Calculated properties

We ran r2SCAN on CuO in P42/mmc and found that its net magnetic moment μ is 0.00 μB/atom.
We ran r²SCAN+U+rVV10 on Ni2O(OH)2 in R-3m and found that its net magnetic moment μ is 0.00 μB/atom.
When Ga₃BiO₆ in Cmc2₁, No. 36 is calculated with r²SCAN+rVV10, the net magnetic moment μ is 0.00 μB/atom.
When PtTi₃P₂ in Pmm2, No. 25 is calculated with r²SCAN+rVV10, the net magnetic moment μ is 0.00 μB/atom.
We ran r2SCAN on Sr3VSb3 in P21/c and found that its net magnetic moment μ is 0.29 μB/atom.
We ran r²SCAN+U on VSr₃O₅ in Pcca, No. 54 (remark: the magnetic order is undecided) and found that its net magnetic moment μ is 0.00 μB/atom.
We ran r²SCAN+rVV10 on AlSn3Sb3 in P63/mmc and found that its net magnetic moment μ is 0.00 μB/atom.
When InVO3 in P63mc is calculated with r²SCAN+U (remark: the magnetic order is undecided), the net magnetic moment μ is 0.40 μB/atom.
When Pt₃Ni₂ in C2/m, No. 12 is calculated with r2SCAN, the net magnetic moment μ is 0.59 μB/atom.
We ran r2SCAN on IrLiK₂H₆ in Fm-3m, No. 225 and found that its net magnetic moment μ is 0.00 μB/atom.
When Li4MgMnN4 in Pmmn is calculated with r²SCANh, the net magnetic moment μ is 0.00 μB/atom.
We ran r2SCAN on KZn2Po2 in I4/mmm and found that its net magnetic moment μ is 0.00 μB/atom.